optB88-vdW predicts that a neutral Ti-on-Hf antisite defect ($\mathrm{Ti_{Hf}}$) in HfNTi (Cmmm) (24-atom supercell, referenced to the pure elements) (remark: doubtful: it includes the strain energy of another functional's geometry) has a formation energy E$_{f}$ of -0.05 eV.
DFT-PBE predicts that a 2D sheet of ordered W$_{0.5}$Mo$_{0.5}$Te$_{2}$ has an a-axis length of 3.487 angstrom, a unit-cell edge length b of 6.339 angstrom and a z$_{max}$ − z$_{min}$ of the atomic positions of 4.165 angstrom.
WC gives S substituting for Br in PbFBr (P4/nmm) (1 in 8) a calculated largest energy gap near the Fermi level of 1.983 eV and a calculated electronic gap between occupied and empty levels of 0.239 eV.
DFT-PBE predicts that CaIn$_{3}$Sn$_{3}$Zr (P4mm) has an a-axis length of 4.583 angstrom and a lattice parameter c of 9.639 angstrom.
DFT-PBE gives a neutral Cr vacancy in ZnCr2O4 (I41/amd) (28-atom cell, from the pure elements) a formation energy E$_{f}$ of 4.06 eV.
PBE0@PBE gives S at the Te position ($\mathrm{S_{Te}}$) in ordered Cd$_{0.75}$Hg$_{0.25}$Te (P$\bar{4}$3m) (site fraction 1/16) a calculated largest energy gap near the Fermi level of 1.821 eV and a calculated electronic gap between occupied and empty levels of 1.821 eV. Measurements on Cd0.75Hg0.25Te (alloy, F-43m) find an optical gap of 1.15 eV (film, electrodeposited as x = 0.72, annealed at 300 C with Hg loss, optical absorption).
DFT (LDA) predicts that zinc-blende HgTe (110) (slab thickness = 13.8 Å) (remark: doubtful: it includes the strain energy of another functional's geometry) has a specific surface energy of 0.29 J/m2.
DFT-r2SCAN predicts that K2NiF4-type CdCl$_{4}$Rb$_{2}$ (100) (slab thickness = 7.8 Å) has an electron affinity χ of 2.49 eV.
PBEsol+D3 predicts that AlGa$_{5}$P$_{6}$ (Cm) (remark: doubtful: it includes the strain energy of another functional's geometry) has a ΔH$_{f}$ of -0.41 eV per atom.
DFT-PBE gives ordered FeGe$_{0.5}$Si$_{0.5}$ (P2$_{1}$) a volume of 12.0 Å3/atom.
DFT-PBE predicts that ordered Cd$_{0.5}$Zn$_{0.5}$Se (11$\bar{2}$0) (P3m1) (slab thickness = 8.4 Å) has an average nearest-neighbor distance of 2.489 angstrom, a height difference between the highest and lowest nuclei in the film of 6.986 angstrom and a shortest interatomic distance of 2.406 angstrom.
DFT-r2SCAN predicts that Sb at the Se position ($\mathrm{Sb_{Se}}$) (next to 3 Zr) in PtS$_{2}$Se$_{2}$Zr (P$\bar{3}$m1) (site fraction 1/16) has a DOS near E$_{F}$ (about ±0.4 eV) of 0.137 states/eV per atom.
DFT-PBEsol predicts that Zn at the Fe position ($\mathrm{Zn_{Fe}}$) (next to 8 Fe) in CoFe$_{7}$ (Im$\bar{3}$m) (Zn doping level: 3.57%) has a DOS near E$_{F}$ (about ±0.4 eV) of 0.771 states/eV per atom, a spin polarization around the Fermi energy of 10.14 %, a total spin magnetic moment of the cell of 70.06 μB and a max. atomic spin moment m$_{s}$ of 2.470 μB.
PBE+D3(BJ) gives Br at the Se position ($\mathrm{Br_{Se}}$) (site 1 of 4) in Mo$_{3}$NbS$_{4}$Se$_{4}$ (P3m1) (site fraction 1/12) an a-axis length of 3.251 angstrom, a lattice parameter c of 24.46 angstrom, a ⟨d$_{NN}$⟩ (dopant site, 3-fold coordination) of 2.599 angstrom and a relative variation of the volume per atom of -0.443 %.
DFT-PBEsol predicts that AsGa$_{3}$P$_{2}$ (110) (Cmc2$_{1}$) (slab thickness = 3.8 Å) has an average nearest-neighbor distance of 2.308 angstrom, a height difference between the highest and lowest nuclei in the film of 3.006 angstrom and a shortest interatomic distance of 2.286 angstrom.
DFT-PBE gives a neutral P vacancy in GaAlP2 (P-4m2) (32-atom cell, from the pure elements) a formation energy E$_{f}$ of 3.86 eV.